compound  space group  system  theory  remark  result
Pb2SeCTe5  P3m1  -  rVV10  -  volume 30.2 Å³/atom
TaNb₂VO₁₀  Pm, No. 6  uniaxial strain ε = +0.75% along [100]  r2SCAN+D3(BJ)  doubtful  mean electron mass 1.45 m_e